Simulation summary

revPBE predicts that Pb2ZrTiO6 (space group P4mm) (remark: doubtful: it relaxed to a cell whose proportions differ from the given one's by over 8%) has a computed smallest direct gap of 2.987 eV. SevenNet-l3i5 (machine-learned potential) gives hexagonal ZrCd₂ (space group No. 194) an elastic constant C44 of 17.55 GPa. PET-MAD-S 1.6 (machine-learned potential) gives a 2D form of WMoTe₄ (+0.8% biaxial strain in its plane) (remark: without LO-TO splitting) a highest zone-center phonon of 273 cm-1. SCAN gives tetragonal Pd₅TlAs (space group No. 123) (+2% uniaxial strain along [100]) a density of states within about 0.2 eV of the Fermi level of 0.158 states/eV per atom.